First-principles data

With PBE0@PBE, we obtain for a 2D sheet of Bi4O3Se3 an electron affinity of 4.63 eV.
With rigid-ion Morse (force field), we obtain for Mg3Zn5O8 in Pm (Pm order with 42% unlike pairs) a mean atomic volume of 11.8 Å³ per atom.
With HSE06@PBE, we obtain for Sr2ZrPbO6 in C2/m, #12 a computed smallest direct gap of 3.645 eV.
Calculations on NiH in Fm-3m with PET-OMat-S (machine-learned potential) yield a mean atomic volume of 6.4 Å³ per atom.
With DFT-LDA, we obtain for CuZn in R-3m, #166 a density of states within about 0.2 eV of the Fermi energy of 0.272 states/eV per atom and a mean Fermi velocity ⟨vF⟩ of 11.57 10⁵ m/s.
Calculations on HfTi2N3 in C2/m, #12 with DFT (PBEsol) yield a ΔEf of -1.94 eV atom⁻¹.
With BLYP, we obtain for tantalum in Im-3m, #229 a computed energy gap of 0.00 eV. In the lab, Ta (Im-3m) shows a band gap of 0 eV (a metal, no gap).
With PW91, we obtain for rutile chromium dioxide in P42/mnm, #136 (rutile-type starting structure) a total magnetic moment per atom of 0.67 μB per atom. When CrO2 (P42/mnm) is measured, the saturation moment per atom is 0.67 μB (rutile, magnetization).
Calculations on SiTa in I-4m2, #119 with r2SCAN meta-GGA yield a computed energy gap of 0.00 eV.
With DFT (PBEsol), we obtain for Sc3In2N5 in R-3m, #166 (ε_biax = +0.8% in the (0001) plane) an energy difference ΔE with respect to the unstrained lattice of 1.934 meV per atom and a half-trace of the in-plane stress tensor (compression negative) of 3.499 GPa.
Calculations on Ce3ZrO8 in C2/c, #15 (ε_biax = +1.2% in the (010) plane) with DFT (PBEsol) (remark: doubtful) yield an electron effective mass m* of 7.93 mₑ.
With DFT (PBE), we obtain for Ti4CoNiCu2 in P4mm, #99 (ε_biax = +3.6% in the (110) plane) a strain component in the direction normal to (110) of -2.836 %.
With DFT (PBEsol), we obtain for CsCl-type nickel monoaluminide (at a pressure of 4 GPa) a density of states within about 0.2 eV of the Fermi energy of 0.398 states/eV per atom, a mean Fermi velocity ⟨vF⟩ of 7.561 10⁵ m/s, a free-carrier plasma energy averaged over all directions of 7.357 eV and an orientation-averaged ρλ product of 7.153 10⁻¹⁶ Ω m².
With HSE06 hybrid DFT, we obtain for Mn2ZrTiO6 in R3, #146 (ε_biax = +3.6% in the (0001) plane) (remark: not the ground state) a computed energy gap of 2.41 eV.
Calculations on hcp ruthenium in P63/mmc, #194 ((10-10) in-plane biaxial strain of -2.4%, no out-of-plane cell relaxation) with DFT (PBE) yield a density of states within about 0.2 eV of the Fermi energy of 0.757 states/eV per atom, a mean Fermi velocity ⟨vF⟩ of 7.084 10⁵ m/s, an energy difference ΔE with respect to the unstrained lattice of 41.76 meV per atom and a half-trace of the in-plane stress tensor (compression negative) of -21.38 GPa.
With PBE+D3(BJ), we obtain for TiSn2SSe5 in P3m1, #156 (+3% strain along the [11-20] axis, no transverse cell relaxation) an energy difference ΔE with respect to the unstrained lattice of 5.733 meV per atom and a uniaxial stress σ (positive in tension) of 2.927 GPa.
Calculations on zincblende SnGe with r2SCAN meta-GGA yield a DOS at EF of 0.005 states/eV per atom.
With DFT (PBEsol), we obtain for SnSi2O6 in C2, #5 a ΔEf of -2.37 eV atom⁻¹.
Calculations on TiNbAlC in P-3m1, #164 (0% unlike-species pairs, P-3m1 ordering) with LAK yield a density of states within about 0.4 eV of the Fermi energy of 0.316 states/eV per atom.
With DFT (PBEsol), we obtain for Pb3ZrTi2O9 in Cmmm, #65 (at a pressure of 2 GPa) a mean atomic volume of 12.7 Å³ per atom.
With GFN1-xTB (tight binding), we obtain for W4Se7S in Cm, #8 a mean atomic volume of 18.6 Å³ per atom.
With r2SCAN meta-GGA, we obtain for L12 AgAu3 in Pm-3m (+1.5% biaxial strain in the (001) plane, other dimensions held) a density of states within about 0.2 eV of the Fermi energy of 0.268 states/eV per atom, a mean Fermi velocity ⟨vF⟩ of 10.48 10⁵ m/s, an energy difference ΔE with respect to the unstrained lattice of 6.691 meV per atom and a half-trace of the in-plane stress tensor (compression negative) of 3.926 GPa.
With HSE06@PBE, we obtain for Ba2ZnSb2 in Ibam, #72 (keeping the Ba2ZnBi2 lattice) a computed smallest direct gap of 1.009 eV.
With DFT (PBE), we obtain for TaW2Ge3Si3 in Cm (remark: doubtful: it includes the strain energy of another functional's geometry) a ΔEf of -0.16 eV atom⁻¹.
Calculations on HfGeSi4N8 in Pm, #6 (ε_[010] = +1.5%, uniaxial) with DFT (PBEsol) yield a distance from hafnium to the furthest atom in its first coordination sphere of 2.036 Å and a strain averaged over the two transverse directions of -0.312 %.
With DFT (PBEsol), we obtain for rhombohedral La2Ni7 (ε_biax = -1% in the (0001) plane) a density of states within about 0.4 eV of the Fermi energy of 0.905 states/eV per atom, an energy difference ΔE with respect to the unstrained lattice of 2.300 meV per atom and a half-trace of the in-plane stress tensor (compression negative) of -2.507 GPa.
With GFN1-xTB (tight binding), we obtain for In2PAs in P-4m2, #115 (ε_biax = -3% in the (001) plane) a softest optical mode frequency at q = 0 (negative if unstable) of 22.74 cm-1.
Calculations on VPtSSe3 in P3m1, #156 (ε_biax = -1.6% in the (0001) plane) with DFT-LDA yield a density of states within about 0.2 eV of the Fermi energy of 0.406 states/eV per atom, a spin polarization ratio near the Fermi energy of 50.51 % and a largest local spin magnetic moment μ_spin of 1.151 μB.
Calculations on Ru4GeSi3 in R3, #146 with DFT (PBE) yield a computed energy gap of 0.17 eV.
Calculations on Ti2CuAl in P4/mmm, #123 with MACE-MPA-0 (machine-learned potential) yield a ΔEf of -0.23 eV atom⁻¹.
Calculations on MoGeSi in Pmc21 with DFT (PBEsol) yield a lattice parameter a of 3.377 Å, a b of 8.453 Å, a lattice constant c of 6.187 Å, a theoretical density of 7.395 g/cm³ and a mean NN distance of 2.522 Å.
Calculations on GaAlSbBi in P3m1, #156 (ε_biax = +0.75% in the (0001) plane) with DFT (PBE) yield a computed energy gap of 0.00 eV.